Relaxed structures from a DFT study of Nb at the coincidence interface of Rh(111) with Ti-terminated TiN(111)

They can include metastable forms and reference structures, such as a clean host or a free molecule. Learned potentials proposed many of the starting structures, and made any amorphous part.

A slab (N39NbRh95Ti52, net moment 8.6 μB), relaxed in r2SCAN with the first 42 atoms held:
187
Lattice="10.7495 0 0 -5.3747 9.3093 0 0 0 33.36" pbc="T T F"
N -0.822 3.368 12.535
N 2.042 4.051 12.544
N -2.903 5.515 12.544
N -0.008 6.21 12.513
N 2.861 6.926 12.535
N -2.062 8.337 12.535
N 0.837 9.066 12.544
N 9.095 0.505 12.559
N 1.25 1.18 12.559
N 4.157 1.887 12.59
N 7.029 2.67 12.59
N 4.915 4.766 12.59
N 5.756 7.637 12.559
Ti 10.742 0.004 13.714
Ti 2.906 0.68 13.732
Ti 5.868 1.401 13.734
Ti 8.7 2.19 13.732
Ti 0.792 2.842 13.739
Ti 3.639 3.526 13.734
Ti 6.594 4.394 13.734
Ti -1.244 5.057 13.727
Ti 1.609 5.716 13.727
Ti 4.495 6.453 13.732
Ti -3.324 7.202 13.739
Ti -0.388 7.858 13.727
Ti 2.509 8.586 13.739
Rh -0.04 1.537 15.825
Rh -0.008 6.21 15.833
Rh 4.056 8.519 15.825
Rh -4.039 8.576 15.825
Rh 8.003 1.464 15.874
Rh 2.625 1.646 15.874
Rh -1.332 3.81 15.857
Rh 1.386 3.95 15.861
Rh -2.662 6.133 15.861
Rh 5.472 6.212 15.874
Rh 2.733 6.264 15.857
Rh 1.253 8.548 15.861
Rh -1.425 8.557 15.857
Rh 5.28 1.582 15.988
Rh 6.731 3.795 15.988
Rh 4.089 3.945 15.988
Ti 10.741 0.005 6.5
Ti 2.886 0.721 6.504
Ti 5.779 1.438 6.508
Ti 8.673 2.153 6.504
Ti 0.819 2.868 6.503
Ti 3.713 3.585 6.508
Ti 6.606 4.3 6.508
Ti -1.249 5.016 6.503
Ti 1.647 5.734 6.503
Ti 4.54 6.449 6.504
Ti -3.317 7.165 6.503
Ti -0.423 7.883 6.503
Ti 2.472 8.599 6.503
N 4.54 0.244 7.633
N 7.434 0.962 7.633
N -0.42 1.676 7.63
N 2.475 2.39 7.633
N 5.367 3.107 7.637
N 8.26 3.824 7.633
N 0.407 4.538 7.63
N 3.3 5.255 7.633
N 6.191 5.971 7.633
N -1.664 6.688 7.629
N 1.233 7.406 7.63
N 4.125 8.121 7.63
N -3.729 8.835 7.63
Ti 9.088 0.485 8.842
Ti 1.235 1.197 8.842
Ti -0.837 3.348 8.843
Ti 2.059 4.058 8.843
Ti -2.905 5.497 8.843
Ti -0.008 6.211 8.838
Ti 2.886 6.925 8.843
Ti 5.778 7.642 8.841
Ti -2.073 8.36 8.843
Ti 0.823 9.077 8.843
Ti 4.13 1.914 8.851
Ti 7.02 2.633 8.851
Ti 4.952 4.776 8.851
N 10.741 0.004 10.096
N 2.889 0.716 10.098
N 5.783 1.44 10.106
N 8.677 2.158 10.098
N 0.825 2.866 10.093
N 3.715 3.581 10.106
N 6.603 4.301 10.106
N -1.249 5.017 10.089
N 1.646 5.733 10.089
N 4.534 6.449 10.098
N -3.321 7.162 10.093
N -0.421 7.882 10.089
N 2.472 8.604 10.093
Ti -0.411 1.68 11.343
Ti 4.117 8.126 11.343
Ti -3.729 8.825 11.343
Ti 4.551 0.238 11.36
Ti 7.446 0.971 11.36
Ti 2.477 2.375 11.359
Ti 5.367 3.108 11.387
Ti 8.26 3.836 11.36
Ti 0.413 4.539 11.352
Ti 3.289 5.248 11.361
Ti 6.178 5.977 11.359
Ti -1.665 6.681 11.351
Ti 1.229 7.411 11.352
Rh 1.328 0.796 18.113
Rh 6.672 0.759 18.149
Rh 9.391 0.765 18.114
Rh 0.009 3.121 18.118
Rh 2.683 3.151 18.146
Rh -1.33 5.419 18.136
Rh 6.751 5.412 18.148
Rh -2.69 7.741 18.118
Rh -0.034 7.753 18.136
Rh 2.66 7.77 18.117
Rh 5.386 7.762 18.114
Rh 3.983 0.774 18.154
Rh 5.369 3.107 18.191
Rh 8.08 3.075 18.155
Rh 1.34 5.462 18.151
Rh 4.042 5.474 18.153
Rh 2.665 0 20.32
Rh 5.348 0.006 20.332
Rh 8.054 0.01 20.318
Rh 10.744 0.004 20.31
Rh 1.341 2.33 20.317
Rh 4.019 2.332 20.341
Rh 6.713 2.323 20.347
Rh 9.409 2.318 20.32
Rh 8.063 4.644 20.332
Rh 0.005 4.656 20.321
Rh 2.688 4.677 20.329
Rh 5.38 4.664 20.34
Rh -1.361 6.981 20.321
Rh 1.334 6.995 20.32
Rh 4.031 7.004 20.319
Rh 6.712 6.984 20.318
Rh -0.005 1.555 22.529
Rh 2.683 1.555 22.532
Rh 5.371 1.555 22.54
Rh 8.061 1.555 22.536
Rh -1.33 3.889 22.494
Rh 1.34 3.884 22.522
Rh 4.013 3.894 22.504
Rh 6.717 3.881 22.54
Rh -2.692 6.206 22.527
Rh -0.004 6.211 22.518
Rh 2.683 6.216 22.522
Rh 5.371 6.212 22.532
Rh -4.038 8.537 22.53
Rh -1.348 8.538 22.528
Rh 1.339 8.523 22.494
Rh 4.025 8.543 22.529
Rh 1.338 0.786 24.715
Rh 4.027 0.783 24.715
Rh 6.713 0.794 24.749
Rh 9.397 0.782 24.719
Rh -0.009 3.113 24.695
Rh 2.685 3.114 24.696
Rh 8.046 3.1 24.749
Rh -1.346 5.426 24.693
Rh 1.338 5.437 24.715
Rh 4.022 5.43 24.696
Rh 6.713 5.432 24.714
Rh -2.69 7.758 24.71
Rh 0 7.764 24.693
Rh 2.673 7.765 24.695
Rh 5.362 7.761 24.715
Rh 5.381 3.101 24.752
Rh -0.002 0.004 26.868
Rh 2.686 0.004 26.866
Rh 5.355 0.001 26.878
Rh 8.076 0.004 26.88
Rh -1.334 2.319 26.879
Rh 1.342 2.335 26.874
Rh 4.019 2.318 26.88
Nb 6.715 2.332 26.883
Rh -2.697 4.675 26.879
Rh -0.01 4.654 26.854
Rh 2.694 4.656 26.856
Rh 5.378 4.678 26.879
Rh -1.343 6.984 26.869
Rh 1.341 6.998 26.854
Rh 4.024 6.985 26.874
Rh 6.715 6.986 26.865

A slab (N39NbRh96Ti52, net moment 10.1 μB), relaxed in r2SCAN with the first 42 atoms held:
188
Lattice="10.7495 0 0 -5.3747 9.3093 0 0 0 33.36" pbc="T T F"
N -0.822 3.368 12.535
N 2.042 4.051 12.544
N -2.903 5.515 12.544
N -0.008 6.21 12.513
N 2.861 6.926 12.535
N -2.062 8.337 12.535
N 0.837 9.066 12.544
N 9.095 0.505 12.559
N 1.25 1.18 12.559
N 4.157 1.887 12.59
N 7.029 2.67 12.59
N 4.915 4.766 12.59
N 5.756 7.637 12.559
Ti 10.742 0.004 13.714
Ti 2.906 0.68 13.732
Ti 5.868 1.401 13.734
Ti 8.7 2.19 13.732
Ti 0.792 2.842 13.739
Ti 3.639 3.526 13.734
Ti 6.594 4.394 13.734
Ti -1.244 5.057 13.727
Ti 1.609 5.716 13.727
Ti 4.495 6.453 13.732
Ti -3.324 7.202 13.739
Ti -0.388 7.858 13.727
Ti 2.509 8.586 13.739
Rh -0.04 1.537 15.825
Rh -0.008 6.21 15.833
Rh 4.056 8.519 15.825
Rh -4.039 8.576 15.825
Rh 8.003 1.464 15.874
Rh 2.625 1.646 15.874
Rh -1.332 3.81 15.857
Rh 1.386 3.95 15.861
Rh -2.662 6.133 15.861
Rh 5.472 6.212 15.874
Rh 2.733 6.264 15.857
Rh 1.253 8.548 15.861
Rh -1.425 8.557 15.857
Rh 5.28 1.582 15.988
Rh 6.731 3.795 15.988
Rh 4.089 3.945 15.988
Nb 0.806 9.07 4.476
Ti 10.737 0.003 6.495
Ti 2.929 0.711 6.484
Ti 5.794 1.38 6.519
Ti 8.643 2.121 6.486
Ti 0.819 2.868 6.487
Ti 3.717 3.582 6.502
Ti 6.601 4.281 6.5
Ti -1.248 5.021 6.498
Ti 1.633 5.777 6.483
Ti 4.524 6.463 6.494
Ti -3.297 7.172 6.493
Ti -0.381 7.924 6.518
Ti 2.414 8.614 6.514
N -0.421 1.677 7.612
N 2.474 2.388 7.615
N 5.358 3.122 7.633
N 8.263 3.817 7.614
N 0.409 4.539 7.612
N 3.292 5.255 7.614
N 6.191 5.971 7.609
N -1.671 6.674 7.627
N 4.141 8.122 7.626
N -3.725 8.841 7.611
N 4.542 0.245 7.684
N 7.434 0.961 7.681
N 1.232 7.407 7.68
Ti 9.104 0.479 8.843
Ti 1.238 1.196 8.827
Ti -0.839 3.345 8.828
Ti 2.058 4.062 8.828
Ti 4.946 4.788 8.842
Ti -2.913 5.487 8.834
Ti -0.019 6.2 8.84
Ti 2.9 6.922 8.844
Ti 5.791 7.641 8.833
Ti -2.082 8.35 8.845
Ti 4.126 1.93 8.851
Ti 7.015 2.646 8.853
Ti 0.823 9.079 8.905
N -0.001 0.005 10.092
N 2.889 0.717 10.094
N 5.78 1.448 10.116
N 8.677 2.158 10.094
N 0.825 2.866 10.085
N 3.712 3.587 10.102
N 6.599 4.304 10.104
N -1.252 5.011 10.085
N 1.646 5.733 10.085
N 4.538 6.451 10.096
N -3.321 7.158 10.091
N -0.427 7.877 10.099
N 2.48 8.603 10.103
Ti -0.41 1.682 11.341
Ti 0.414 4.537 11.349
Ti -1.665 6.683 11.348
Ti 4.115 8.126 11.339
Ti -3.731 8.828 11.341
Ti 4.548 0.239 11.364
Ti 7.449 0.973 11.363
Ti 2.475 2.375 11.357
Ti 5.368 3.106 11.383
Ti 8.263 3.836 11.359
Ti 3.288 5.246 11.359
Ti 6.178 5.977 11.356
Ti 1.228 7.407 11.356
Rh 1.329 0.796 18.114
Rh 6.672 0.759 18.148
Rh 9.39 0.765 18.114
Rh 0.009 3.123 18.119
Rh 2.682 3.153 18.148
Rh -1.328 5.418 18.137
Rh 6.751 5.411 18.149
Rh 1.34 5.462 18.137
Rh -2.689 7.741 18.119
Rh -0.032 7.752 18.137
Rh 2.659 7.769 18.119
Rh 5.386 7.762 18.114
Rh 3.984 0.775 18.155
Rh 5.368 3.108 18.191
Rh 8.081 3.075 18.154
Rh 4.04 5.473 18.155
Rh 2.666 0 20.321
Rh 5.35 0.003 20.332
Rh 8.052 0.007 20.318
Rh 10.743 0.005 20.309
Rh -1.338 2.321 20.32
Rh 1.341 2.333 20.318
Rh 4.016 2.336 20.34
Rh 6.713 2.322 20.34
Rh 8.067 4.643 20.332
Rh 0.004 4.656 20.323
Rh 2.689 4.676 20.331
Rh 5.376 4.664 20.341
Rh -1.357 6.979 20.323
Rh 1.335 6.997 20.323
Rh 4.028 7.002 20.32
Rh 6.712 6.983 20.319
Rh -0.002 1.554 22.526
Rh 2.679 1.553 22.529
Rh 5.369 1.554 22.532
Rh 8.063 1.553 22.529
Rh -1.343 3.881 22.524
Rh 1.34 3.884 22.523
Rh 4.026 3.886 22.532
Rh 6.717 3.883 22.532
Rh -2.691 6.21 22.524
Rh -0.004 6.211 22.52
Rh 2.683 6.216 22.524
Rh 5.371 6.216 22.529
Rh -4.038 8.537 22.526
Rh -1.352 8.536 22.525
Rh 1.339 8.538 22.523
Rh 4.028 8.541 22.526
Rh 1.337 0.779 24.71
Rh 4.023 0.779 24.706
Rh 6.712 0.78 24.706
Rh 9.401 0.78 24.71
Rh -0.004 3.107 24.706
Rh 2.68 3.108 24.706
Rh 5.369 3.108 24.707
Rh 8.058 3.107 24.706
Rh -1.349 5.434 24.704
Rh 1.338 5.437 24.703
Rh 4.025 5.437 24.706
Rh 6.713 5.436 24.706
Rh -2.695 7.761 24.706
Rh -0.008 7.762 24.704
Rh 2.68 7.765 24.706
Rh 5.368 7.764 24.71
Rh -0.002 0.005 26.865
Rh 2.686 0.003 26.862
Rh 5.372 0.004 26.859
Rh 8.059 0.006 26.862
Rh -1.344 2.333 26.862
Rh 1.344 2.332 26.862
Rh 4.03 2.331 26.861
Rh 6.717 2.333 26.861
Rh -2.689 4.659 26.86
Rh -0.001 4.66 26.858
Rh 2.685 4.66 26.859
Rh 5.372 4.659 26.861
Rh -1.346 6.985 26.858
Rh 1.341 6.987 26.858
Rh 4.028 6.987 26.862
Rh 6.715 6.985 26.862

A slab (N39NbRh96Ti52, net moment 10.3 μB), relaxed in r2SCAN with the first 42 atoms held:
188
Lattice="10.7495 0 0 -5.3747 9.3093 0 0 0 33.36" pbc="T T F"
N -0.822 3.368 12.535
N 2.042 4.051 12.544
N -2.903 5.515 12.544
N -0.008 6.21 12.513
N 2.861 6.926 12.535
N -2.062 8.337 12.535
N 0.837 9.066 12.544
N 9.095 0.505 12.559
N 1.25 1.18 12.559
N 4.157 1.887 12.59
N 7.029 2.67 12.59
N 4.915 4.766 12.59
N 5.756 7.637 12.559
Ti 10.742 0.004 13.714
Ti 2.906 0.68 13.732
Ti 5.868 1.401 13.734
Ti 8.7 2.19 13.732
Ti 0.792 2.842 13.739
Ti 3.639 3.526 13.734
Ti 6.594 4.394 13.734
Ti -1.244 5.057 13.727
Ti 1.609 5.716 13.727
Ti 4.495 6.453 13.732
Ti -3.324 7.202 13.739
Ti -0.388 7.858 13.727
Ti 2.509 8.586 13.739
Rh -0.04 1.537 15.825
Rh -0.008 6.21 15.833
Rh 4.056 8.519 15.825
Rh -4.039 8.576 15.825
Rh 8.003 1.464 15.874
Rh 2.625 1.646 15.874
Rh -1.332 3.81 15.857
Rh 1.386 3.95 15.861
Rh -2.662 6.133 15.861
Rh 5.472 6.212 15.874
Rh 2.733 6.264 15.857
Rh 1.253 8.548 15.861
Rh -1.425 8.557 15.857
Rh 5.28 1.582 15.988
Rh 6.731 3.795 15.988
Rh 4.089 3.945 15.988
Nb 5.358 3.104 4.471
Ti 10.742 0.006 6.476
Ti 2.92 0.754 6.488
Ti 5.766 1.49 6.532
Ti 8.631 2.166 6.488
Ti 0.822 2.871 6.496
Ti 3.765 3.57 6.534
Ti 6.567 4.263 6.532
Ti -1.259 5.01 6.497
Ti 1.655 5.728 6.497
Ti 4.551 6.405 6.489
Ti -3.316 7.163 6.495
Ti -0.424 7.894 6.497
Ti 2.468 8.6 6.495
N 4.529 0.24 7.636
N 7.447 0.963 7.63
N -0.423 1.679 7.602
N 2.469 2.379 7.632
N 8.268 3.816 7.636
N 0.405 4.54 7.619
N 3.302 5.267 7.636
N 6.185 5.982 7.631
N -1.661 6.688 7.619
N 1.231 7.404 7.618
N 4.125 8.117 7.601
N -3.725 8.836 7.602
N 5.367 3.108 7.756
Ti 9.095 0.486 8.826
Ti 1.233 1.19 8.827
Ti -0.832 3.343 8.834
Ti 2.061 4.057 8.835
Ti -2.908 5.497 8.835
Ti -0.008 6.211 8.83
Ti 2.887 6.931 8.834
Ti 5.773 7.647 8.827
Ti -2.079 8.358 8.834
Ti 0.824 9.08 8.835
Ti 4.117 1.901 8.879
Ti 7.037 2.629 8.878
Ti 4.946 4.794 8.878
N 10.742 0.004 10.092
N 2.882 0.71 10.1
N 5.784 1.437 10.117
N 8.685 2.155 10.1
N 0.826 2.864 10.089
N 3.711 3.582 10.117
N 6.606 4.304 10.117
N -1.248 5.016 10.084
N 1.647 5.735 10.084
N 4.533 6.459 10.1
N -3.324 7.162 10.089
N -0.423 7.882 10.084
N 2.474 8.607 10.089
Ti -0.413 1.68 11.337
Ti 0.413 4.54 11.348
Ti -1.665 6.681 11.348
Ti 1.229 7.41 11.348
Ti 4.118 8.125 11.337
Ti -3.729 8.826 11.337
Ti 4.552 0.234 11.362
Ti 7.446 0.967 11.361
Ti 2.473 2.377 11.361
Ti 5.367 3.108 11.391
Ti 8.263 3.838 11.362
Ti 3.286 5.25 11.362
Ti 6.181 5.979 11.361
Rh 1.329 0.796 18.114
Rh 6.672 0.759 18.148
Rh 9.39 0.765 18.114
Rh 0.009 3.123 18.119
Rh 2.682 3.154 18.148
Rh -1.328 5.418 18.137
Rh 6.751 5.411 18.149
Rh 1.34 5.462 18.137
Rh -2.689 7.741 18.119
Rh -0.032 7.752 18.137
Rh 2.659 7.769 18.119
Rh 5.386 7.762 18.114
Rh 3.984 0.775 18.155
Rh 5.368 3.108 18.191
Rh 8.081 3.075 18.154
Rh 4.04 5.473 18.155
Rh 2.666 0 20.32
Rh 5.35 0.003 20.332
Rh 8.053 0.007 20.318
Rh 10.743 0.005 20.309
Rh -1.338 2.321 20.32
Rh 1.341 2.333 20.318
Rh 4.016 2.336 20.34
Rh 6.713 2.322 20.34
Rh 8.067 4.644 20.332
Rh 0.004 4.656 20.323
Rh 2.689 4.676 20.331
Rh 5.376 4.664 20.34
Rh -1.357 6.979 20.323
Rh 1.335 6.997 20.323
Rh 4.029 7.002 20.32
Rh 6.712 6.983 20.318
Rh -0.002 1.554 22.526
Rh 2.679 1.553 22.529
Rh 5.369 1.554 22.532
Rh 8.063 1.553 22.529
Rh -1.343 3.881 22.524
Rh 1.34 3.884 22.523
Rh 4.026 3.886 22.532
Rh 6.717 3.883 22.532
Rh -2.691 6.21 22.523
Rh -0.004 6.211 22.52
Rh 2.683 6.216 22.524
Rh 5.371 6.216 22.529
Rh -4.038 8.537 22.526
Rh -1.352 8.536 22.524
Rh 1.339 8.538 22.523
Rh 4.028 8.541 22.526
Rh 1.337 0.779 24.71
Rh 4.023 0.779 24.706
Rh 6.712 0.78 24.705
Rh 9.401 0.78 24.71
Rh -0.004 3.107 24.706
Rh 2.681 3.108 24.706
Rh 5.369 3.108 24.707
Rh 8.058 3.106 24.706
Rh -1.349 5.433 24.703
Rh 1.338 5.436 24.703
Rh 4.025 5.437 24.706
Rh 6.713 5.436 24.706
Rh -2.695 7.761 24.706
Rh -0.008 7.762 24.703
Rh 2.68 7.764 24.706
Rh 5.368 7.763 24.71
Rh -0.002 0.005 26.864
Rh 2.686 0.003 26.862
Rh 5.372 0.004 26.859
Rh 8.059 0.006 26.862
Rh -1.344 2.333 26.862
Rh 1.344 2.331 26.862
Rh 4.03 2.33 26.861
Rh 6.717 2.332 26.861
Rh -2.689 4.659 26.859
Rh -0.001 4.659 26.858
Rh 2.685 4.66 26.859
Rh 5.372 4.659 26.861
Rh -1.346 6.985 26.858
Rh 1.341 6.987 26.858
Rh 4.028 6.987 26.862
Rh 6.715 6.985 26.862

A slab (N39NbRh96Ti52, net moment 5.8 μB), relaxed in r2SCAN with the first 42 atoms held:
188
Lattice="10.7495 0 0 -5.3747 9.3093 0 0 0 33.36" pbc="T T F"
N -0.822 3.368 12.535
N 2.042 4.051 12.544
N -2.903 5.515 12.544
N -0.008 6.21 12.513
N 2.861 6.926 12.535
N -2.062 8.337 12.535
N 0.837 9.066 12.544
N 9.095 0.505 12.559
N 1.25 1.18 12.559
N 4.157 1.887 12.59
N 7.029 2.67 12.59
N 4.915 4.766 12.59
N 5.756 7.637 12.559
Ti 10.742 0.004 13.714
Ti 2.906 0.68 13.732
Ti 5.868 1.401 13.734
Ti 8.7 2.19 13.732
Ti 0.792 2.842 13.739
Ti 3.639 3.526 13.734
Ti 6.594 4.394 13.734
Ti -1.244 5.057 13.727
Ti 1.609 5.716 13.727
Ti 4.495 6.453 13.732
Ti -3.324 7.202 13.739
Ti -0.388 7.858 13.727
Ti 2.509 8.586 13.739
Rh -0.04 1.537 15.825
Rh -0.008 6.21 15.833
Rh 4.056 8.519 15.825
Rh -4.039 8.576 15.825
Rh 8.003 1.464 15.874
Rh 2.625 1.646 15.874
Rh -1.332 3.81 15.857
Rh 1.386 3.95 15.861
Rh -2.662 6.133 15.861
Rh 5.472 6.212 15.874
Rh 2.733 6.264 15.857
Rh 1.253 8.548 15.861
Rh -1.425 8.557 15.857
Rh 5.28 1.582 15.988
Rh 6.731 3.795 15.988
Rh 4.089 3.945 15.988
Nb 0.814 9.079 4.467
Ti 10.735 0.005 6.492
Ti 2.928 0.713 6.479
Ti 5.794 1.383 6.528
Ti 8.644 2.121 6.479
Ti 0.819 2.869 6.487
Ti 3.716 3.58 6.5
Ti 6.601 4.28 6.498
Ti -1.246 5.021 6.495
Ti 1.634 5.775 6.479
Ti 4.525 6.464 6.494
Ti -3.296 7.172 6.493
Ti -0.382 7.924 6.524
Ti 2.417 8.614 6.523
N -0.42 1.677 7.611
N 2.474 2.389 7.614
N 5.359 3.121 7.632
N 8.262 3.819 7.613
N 0.408 4.539 7.611
N 3.294 5.256 7.612
N 6.191 5.971 7.607
N -1.671 6.675 7.625
N 4.14 8.122 7.625
N -3.725 8.84 7.609
N 4.541 0.245 7.683
N 7.435 0.962 7.682
N 1.232 7.406 7.68
Ti 9.103 0.481 8.844
Ti 1.24 1.195 8.826
Ti -0.841 3.344 8.827
Ti 2.058 4.063 8.828
Ti 4.948 4.787 8.841
Ti -2.912 5.49 8.833
Ti -0.018 6.2 8.84
Ti 2.898 6.922 8.845
Ti 5.788 7.64 8.831
Ti -2.081 8.352 8.845
Ti 4.125 1.929 8.853
Ti 7.016 2.645 8.854
Ti 0.824 9.078 8.906
N -0.001 0.004 10.091
N 2.889 0.717 10.094
N 5.78 1.448 10.116
N 8.678 2.158 10.094
N 0.825 2.866 10.084
N 3.712 3.587 10.102
N 6.6 4.304 10.104
N -1.253 5.011 10.084
N 1.646 5.732 10.085
N 4.538 6.451 10.096
N -3.322 7.158 10.091
N -0.427 7.877 10.098
N 2.48 8.603 10.103
Ti -0.41 1.683 11.34
Ti 0.414 4.537 11.348
Ti -1.665 6.683 11.349
Ti 4.116 8.125 11.34
Ti -3.731 8.827 11.34
Ti 4.547 0.239 11.365
Ti 7.45 0.974 11.364
Ti 2.474 2.375 11.357
Ti 5.368 3.106 11.383
Ti 8.263 3.837 11.358
Ti 3.288 5.246 11.358
Ti 6.178 5.977 11.356
Ti 1.229 7.407 11.357
Rh 1.329 0.796 18.114
Rh 6.672 0.759 18.148
Rh 9.39 0.765 18.114
Rh 0.009 3.123 18.119
Rh 2.682 3.153 18.148
Rh -1.328 5.418 18.137
Rh 6.751 5.411 18.149
Rh 1.34 5.462 18.137
Rh -2.689 7.74 18.119
Rh -0.032 7.752 18.137
Rh 2.659 7.769 18.119
Rh 5.386 7.762 18.114
Rh 3.984 0.775 18.155
Rh 5.368 3.107 18.191
Rh 8.081 3.075 18.154
Rh 4.04 5.473 18.155
Rh 2.666 0 20.321
Rh 5.35 0.003 20.332
Rh 8.053 0.006 20.318
Rh 10.743 0.004 20.309
Rh -1.338 2.32 20.32
Rh 1.341 2.333 20.318
Rh 4.016 2.335 20.34
Rh 6.713 2.322 20.34
Rh 8.067 4.643 20.332
Rh 0.004 4.656 20.323
Rh 2.689 4.676 20.331
Rh 5.376 4.664 20.341
Rh -1.357 6.979 20.323
Rh 1.335 6.997 20.323
Rh 4.028 7.002 20.32
Rh 6.712 6.982 20.319
Rh -0.002 1.553 22.526
Rh 2.679 1.553 22.529
Rh 5.369 1.554 22.532
Rh 8.063 1.553 22.529
Rh -1.343 3.881 22.524
Rh 1.34 3.884 22.523
Rh 4.026 3.885 22.532
Rh 6.717 3.882 22.532
Rh -2.691 6.21 22.524
Rh -0.004 6.21 22.52
Rh 2.683 6.215 22.524
Rh 5.371 6.216 22.529
Rh -4.038 8.537 22.526
Rh -1.352 8.536 22.525
Rh 1.339 8.538 22.523
Rh 4.028 8.541 22.526
Rh 1.336 0.779 24.71
Rh 4.023 0.779 24.706
Rh 6.712 0.779 24.706
Rh 9.401 0.78 24.71
Rh -0.004 3.107 24.706
Rh 2.68 3.107 24.706
Rh 5.368 3.108 24.708
Rh 8.058 3.106 24.706
Rh -1.349 5.433 24.704
Rh 1.338 5.436 24.703
Rh 4.025 5.437 24.706
Rh 6.712 5.436 24.706
Rh -2.695 7.761 24.706
Rh -0.008 7.762 24.704
Rh 2.68 7.764 24.706
Rh 5.368 7.763 24.71
Rh -0.002 0.004 26.865
Rh 2.685 0.002 26.862
Rh 5.372 0.004 26.86
Rh 8.059 0.006 26.862
Rh -1.344 2.333 26.862
Rh 1.344 2.331 26.862
Rh 4.029 2.33 26.861
Rh 6.717 2.332 26.861
Rh -2.689 4.659 26.86
Rh -0.001 4.659 26.858
Rh 2.685 4.659 26.86
Rh 5.372 4.659 26.861
Rh -1.346 6.985 26.858
Rh 1.341 6.987 26.858
Rh 4.027 6.987 26.862
Rh 6.715 6.985 26.862
